GGA-PBE run on CuAlSSe (Cm), Cl(S) center, -2.25% biaxial strain in the (11-20) plane (indexed on the ordered cell), 11.1% Cl doping finished: calculated occupied-unoccupied gap = 0.000 eV
HSE run on GaAl2As3(100) surface (I-4m2), 6.0-Å-thick slab finished: calculated min. direct gap = 1.248 eV
PBE+rVV10L run on Ge2Si3 (Cm), Al substituting for Si (site 4 of 6), 1 in 18 (remark: doubtful: it includes the strain energy of another functional's geometry) finished: energy of substitution = 0.58 eV
GGA-PBE run on ZrMoN2(11-20) surface (P-6m2), 6.0-Å-thick slab finished: electron work function = 3.58 eV
PBE+D2 run on 4H hexagonal silver(0001) surface, 7.0-Å-thick slab finished: electron work function = 4.59 eV [expt.: Ag (phase not stated): work function = 4.3 eV (average of many determinations)]
GGA-PBE run on In2SeS, neutral Va(In) center (next to 1 In and 3 S) in a sheet, supercell of 36 atoms (remark: doubtful) finished: electron work function = 6.26 eV
MS2 run on MgCdSSe(11-20) surface (P3m1), 6.2-Å-thick slab (remark: doubtful: it includes the strain energy of another functional's geometry) finished: surface formation energy = 0.45 J/m²
GGA-PBEsol run on SiGe(100) surface (Iba2), 10.2-Å-thick slab passivated with hydrogen finished: ionization potential (IP) = 4.09 eV
MACE-MPA-0 (machine-learned potential) run on cubic SrTiO3 (Pm-3m), neutral Sr vacancy, 35-atom cell, from the pure elements finished: E_form = 7.86 eV
PBE+D3 run on Cd3Hg2S5 (R3m) finished: calculated largest energy gap near the Fermi level = 0.307 eV, calculated occupied-unoccupied gap = 0.307 eV
GGA-PBEsol run on FePtSi4(11-20) surface (R-3m), 7.6-Å-thick slab (remark: doubtful) finished: calculated bandgap = 0.00 eV
GGA-PBEsol run on TiMoN2 (P6_3/mmc), Fe(Ti) center, on 1 of 8 sublattice sites finished: energy of substitution = 2.54 eV
r²SCAN run on Cd3Se2S(010) surface (Cmc2_1), 3.7-Å-thick slab finished: surface formation energy = 0.30 J/m²
GGA-PBE run on ZrTiSi2(100) surface (Pmn2_1), 5.6-Å-thick slab finished: average nearest-neighbor distance = 2.502 Å, separation of the film's two opposite outermost atomic planes = 3.918 Å, shortest nearest-neighbor distance = 2.396 Å
optB88-vdW run on YSc5In2N8 (R3m), S(N) center (site 7 of 8), on 1 of 24 sublattice sites (remark: doubtful: it includes the strain energy of another functional's geometry) finished: energy of substitution = 0.97 eV
BLYP run on HfCo2 (Fd-3m) finished: DOS near E_F (about ±0.4 eV) = 1.268 states/eV per atom, max. atomic spin moment m_s = 0.000 μB
GGA-PBEsol run on Au2Ag(11-20) surface (P-3m1), 7.2-Å-thick slab (remark: doubtful) finished: DOS near E_F (about ±0.2 eV) = 0.234 states/eV per atom
GGA-PBEsol run on TiNiGeSi(100) surface (Pmn2_1), 5.7-Å-thick slab finished: surface formation energy = 1.45 J/m²
GGA-PBEsol run on FeNiB(010) surface (Ima2), 5.0-Å-thick slab finished: DOS near E_F (about ±0.2 eV) = 0.896 states/eV per atom, spin polarization near the Fermi level = -53.08 %, max. atomic spin moment m_s = 2.608 μB
GGA-PBEsol run on AuAg (R-3m), neutral O(i) center, 32-atom host supercell, Ag-rich regime (remark: doubtful: it includes the strain energy of another functional's geometry) finished: E_form = 0.73 eV
PET-OMAD-S (machine-learned potential) run on Hf5ZrN6 (C2/m) finished: compression modulus = 261 GPa
rSCAN run on Ga2AsP(010) surface (Cm), 17.6-Å-thick slab (remark: doubtful: it includes the strain energy of another functional's geometry) finished: surface formation energy = 0.71 J/m²
r²SCAN run on HfZrC2(110) surface (P4/mmm), 4.7-Å-thick slab finished: average nearest-neighbor distance = 2.204 Å, separation of the film's two opposite outermost atomic planes = 2.245 Å, shortest nearest-neighbor distance = 2.176 Å
LDA+SOC run on alpha-SnO (P4/nmm) finished: DOS near E_F (about ±0.4 eV) = 0.054 states/eV per atom